Computed values

F6 Mn2 Sr1(10-11) surface (P-31m), thickness t = 3.5 Å
functional: r2SCAN+rVV10
E<sub>vac</sub> − E<sub>VBM</sub>: 5.09 eV

NiAs-type MgSe (P63/mmc)
functional: BEEF-vdW
volume: 21.2 Å³/atom

Hf2ZrC2N (P-3m1), (10-10) surface, 5.6 Å film
functional: PBEsol
calculated band gap: 0.00 eV

Co2 Zn1 Zr3 (P4/mmm), Co<sub>Zr</sub> (q = 0) center (next to 8 Co and 6 Zr), 24-atom cell, chemical potentials of the pure elements
functional: SevenNet-l3i5 (machine-learned potential)
E<sub>f</sub>: 0.62 eV

As2 Ba1 Ir1 Ru1(100) surface (I-4m2), thickness t = 6.1 Å
functional: PBEsol
density of states N(E) averaged over approximately E<sub>F</sub> ± 0.2 eV: 0.617 states/eV per atom

Al1 Co1 Ni1 Ru1(100) surface (I-4m2), thickness t = 7.2 Å
functional: PBEsol
average nearest-neighbor distance: 2.470 Å
film thickness t from the outermost nuclear positions: 5.489 Å
minimum interatomic distance: 2.410 Å

monocalcium aluminate(010) surface (P2<sub>1</sub>/m), thickness t = 9.4 Å
functional: HSE06
calculated band gap: 5.34 eV

Se3 V2 (C2/m), Va<sub>Se</sub> (q = 0) center (site 1 of 3), 30-site supercell
functional: HSE06+D3(BJ)
remark: doubtful
total spin magnetic moment of the cell: 2 Bohr magnetons
maximum spin magnetic moment on a single atom: 2.054 Bohr magnetons

Pd9 Sb2 Ta1 (P4/mmm), Ta<sub>Sb</sub> (q = 0) center, 24-atom cell, chemical potentials of the pure elements
functional: r2SCAN+SOC
remark: doubtful: it includes the strain energy of another functional's geometry
E<sub>f</sub>: 0.14 eV

pyrochlore yttrium iridate
functional: PBEsol
density of states N(E) averaged over approximately E<sub>F</sub> ± 0.4 eV: 0.424 states/eV per atom
shear modulus (VRH average): 81.42 GPa
aggregate Young's modulus Y (VRH): 217.1 GPa
C11: 333.7 GPa
C12: 158.3 GPa
C44: 77.51 GPa

In3 Pd2 Sc3 (P-62m), Va<sub>Pd</sub> (q = 0) center, 24-atom cell, chemical potentials of the pure elements
functional: MACE-MPA-0 (machine-learned potential)
E<sub>f</sub>: 2.05 eV

Cd1 Pb2 Se1 Te2(010) surface (Imm2), thickness t = 6.2 Å
functional: r2SCAN
calculated lowest direct bandgap: 0.997 eV

CaCu2In (Pmma), neutral O interstitial, 32-atom cell, from the pure elements
functional: r2SCAN
E<sub>f</sub>: -3.25 eV

Ge1 Nb1 Ti1 (P4/nmm), Mg<sub>Ti</sub> center, 1/8 substitution
functional: r2SCAN
substitutional energy: 1.69 eV

Ga1 In2 P1 Sb2 (I-4m2), Va<sub>Ga</sub> (q = 0) center, 30-atom cell, chemical potentials of the pure elements
functional: MACE-MPA-0 (machine-learned potential)
E<sub>f</sub>: 1.08 eV

Ir1 Mo3 Pt2(100) surface (P2/m), thickness t = 14.6 Å
functional: r2SCAN
density of states N(E) averaged over approximately E<sub>F</sub> ± 0.2 eV: 0.671 states/eV per atom